{"compound": "YNiB4", "space_group": "I4/mmm", "method": "DFT-r2SCAN", "rms atomic displacement of yttrium per Cartesian direction at 0 K [Å]": 0.035, "rms atomic displacement of nickel per Cartesian direction at 0 K [Å]": 0.037, "rms atomic displacement of boron per Cartesian direction at 0 K [Å]": 0.054}
{"compound": "ScHf5N6", "space_group": "C2/m", "method": "DFT-r2SCAN", "average phonon frequency of the Sc atoms [cm⁻¹]": 264, "average phonon frequency of the Hf atoms [cm⁻¹]": 140, "average phonon frequency of the N atoms [cm⁻¹]": 497}
{"compound": "BaAgAuGeS4", "space_group": "C2", "method": "r2SCAN and r2SCAN+rVV10", "remark": "signs depend on the cell's orientation", "linear electrooptic coefficient r43 (electronic only) [pm/V]": 2.90, "linear electrooptic coefficient r61 (electronic only) [pm/V]": -0.65, "linear electrooptic coefficient r32 (electronic only) [pm/V]": 2.53, "linear electrooptic coefficient r22 (electronic only) [pm/V]": 1.25, "linear electrooptic coefficient r12 (electronic only) [pm/V]": -0.57, "linear electrooptic coefficient r41 (electronic only) [pm/V]": -0.07}
{"compound": "Ag2VO2(AsO4)", "space_group": "P-1", "system": "electron carriers", "method": "r2SCAN + SOC", "Seebeck coefficient α for a doping density of 1e+18/cm³ at 300 K [μV/K]": -711, "Seebeck coefficient α for a doping density of 1e+19/cm³ at 300 K [μV/K]": -512, "Seebeck coefficient α for a doping density of 1e+20/cm³ at 300 K [μV/K]": -314, "Seebeck coefficient α for a doping density of 1e+21/cm³ at 300 K [μV/K]": -114}
{"compound": "ZnMn(CO3)2", "space_group": "R-3", "method": "r2SCAN+U", "remark": "without LO-TO splitting", "top zone-centre optical mode [cm⁻¹]": 1420}
{"compound": "distrontium stannate", "space_group": "P4_2/ncm", "system": "for T = 300 K", "method": "DFT-r2SCAN", "lattice component of thermal conductivity (κ_l) [W m-1 K-1]": 2.4, "κ_lat without phonon-isotope scattering [W m-1 K-1]": 2.4, "lattice thermal conductivity including grain-boundary scattering (100 nm grains) [W m-1 K-1]": 2.1, "lattice contribution to the thermal diffusivity [mm²/s]": 1.0, "isochoric volumetric heat capacity [MJ/(m³ K)]": 2.32, "anharmonic phonon linewidth as a percentage of phonon frequency (weighted by heat capacity)": 4.2}
{"compound": "MnIn4SnS8", "space_group": "R3m", "system": "for T = 600 K", "method": "DFT-r2SCAN", "remark": "metallic, and in good metals electrons carry most of the heat; the lattice part leaves out scattering by electrons, so may be too high", "phonon thermal conductivity along the a axis [W m-1 K-1]": 1.2, "κ_L,b [W m-1 K-1]": 1.2, "lattice thermal conductivity along the c axis [W m-1 K-1]": 1.0}
{"compound": "InTeBr", "space_group": "P21/c", "system": "at 300 K", "method": "r2SCAN+rVV10", "median v_g of heat-carrying phonons along the κ_max direction [km/s]": 0.92, "median lifetime of heat-carrying phonons along the direction of highest thermal conductivity [ps]": 9.2}